DFT results

Calculations on Pd3Ga [I4/mcm, no. 140] with DFT-r2SCAN yield a shortest Pd–Ga bond length of 2.52 Å.

Calculations on GdScH2Cl4 [P-6m2, no. 187] with r²SCAN+rVV10 yield a shortest Gd–H bond length of 2.10 Å, a shortest Sc–H bond length of 2.10 Å, a shortest Sc–Cl bond length of 2.67 Å and a shortest Gd–Cl bond length of 2.77 Å.

Calculations on Ni2Pt3Ag [P4/mmm, no. 123] with DFT-r2SCAN yield a shortest Ni–Pt bond length of 2.58 Å and a nearest-neighbour spacing d(Ag–Ag) of 2.75 Å.

Calculations on Pr2SiO4(CO3) [P-1, no. 2] with DFT-r2SCAN yield a shortest C–O bond length of 1.28 Å, a shortest Si–O bond length of 1.62 Å and a shortest Pr–O bond length of 2.42 Å.

Calculations on Y2Cu3GaGe4 [P-4m2, no. 115] with DFT-r2SCAN yield a shortest Cu–Ge bond length of 2.32 Å, a shortest Ga–Ge bond length of 2.53 Å and a shortest Y–Cu bond length of 3.12 Å.

Calculations on La4RuIn [F-43m, no. 216] with DFT-r2SCAN yield a shortest La–Ru bond length of 2.84 Å, a nearest-neighbour spacing d(In–In) of 3.20 Å and a shortest La–In bond length of 3.45 Å.

Calculations on TlAcW2O8 [C2/c, no. 15] with DFT-r2SCAN yield a shortest W–O bond length of 1.78 Å, a shortest Ac–O bond length of 2.52 Å and a shortest Tl–O bond length of 2.83 Å.

With r²SCAN+U, we obtain for CuPdF4 [Pnc2, no. 30] a shortest Cu–F bond length of 1.92 Å and a shortest Pd–F bond length of 2.15 Å.

Calculations on Sc5NiGa4 [P4/mmm, no. 123] with DFT-r2SCAN yield a shortest Sc–Ni bond length of 2.76 Å and a shortest Sc–Ga bond length of 2.88 Å.

With r²SCAN+rVV10, we obtain for SrSe3 [Aea2, no. 41] a nearest-neighbour spacing d(Se–Se) of 2.37 Å and a shortest Sr–Se bond length of 3.13 Å.

Calculations on Ba2CuTeO6 [I4/mmm, no. 139] with DFT-r2SCAN yield a shortest Te–O bond length of 1.91 Å, a shortest Cu–O bond length of 1.99 Å and a shortest Ba–O bond length of 2.81 Å.

With DFT-r2SCAN, we obtain for NbV2W [Fm-3m, no. 225] a shortest Nb–V bond length of 2.69 Å and a shortest V–W bond length of 2.69 Å.

With DFT-r2SCAN, we obtain for Fe3ZnAl4 [P4/mmm] a shortest Fe–Al bond length of 2.61 Å and a shortest Fe–Zn bond length of 2.65 Å.

With r²SCAN+rVV10, we obtain for CsAlPo2 [C2/c, no. 15] a shortest Al–Po bond length of 2.72 Å and a shortest Cs–Po bond length of 4.00 Å.

Calculations on Na4Au2AsP [Amm2] with DFT-r2SCAN yield a shortest Au–P bond length of 2.39 Å, a shortest Au–As bond length of 2.52 Å, a shortest Na–P bond length of 2.95 Å and a shortest Na–As bond length of 2.96 Å.

With r²SCAN+U, we obtain for Rb2MnF4 [I4/mmm] a shortest Mn–F bond length of 2.11 Å and a shortest Rb–F bond length of 2.78 Å.

With r²SCAN+rVV10, we obtain for Ac2TeS2 [P-3m1, no. 164] a shortest Ac–S bond length of 2.93 Å and a shortest Ac–Te bond length of 3.53 Å.

With r²SCAN+rVV10, we obtain for C11H12N4 [C2/c, no. 15] a shortest C–H bond length of 1.08 Å and a shortest C–N bond length of 1.16 Å.

With DFT-r2SCAN, we obtain for Y3Sc5 [P4/mmm] a nearest-neighbour spacing d(Sc–Sc) of 3.23 Å, a shortest Y–Sc bond length of 3.44 Å and a nearest-neighbour spacing d(Y–Y) of 3.55 Å.

Calculations on Hf6CuSb2 [P-62m, no. 189] with DFT-r2SCAN yield a shortest Hf–Cu bond length of 2.61 Å and a shortest Hf–Sb bond length of 2.95 Å.

Calculations on YbMg [Pm-3m, no. 221] with DFT-r2SCAN yield a shortest Yb–Mg bond length of 3.34 Å.

With DFT-r2SCAN, we obtain for CaCu5-type YNi5 a nearest-neighbour spacing d(Ni–Ni) of 2.40 Å and a shortest Y–Ni bond length of 2.80 Å.

Calculations on BiCu3O2(SeO3)2Br [Pmmn] with r²SCAN+U+rVV10 yield a shortest Se–O bond length of 1.69 Å, a shortest Cu–O bond length of 1.93 Å, a shortest Bi–O bond length of 2.26 Å and a shortest Cu–Br bond length of 3.09 Å.

With DFT-r2SCAN, we obtain for TaNb2Ga [P4/mmm] a shortest Nb–Ga bond length of 2.79 Å and a shortest Ta–Nb bond length of 2.86 Å.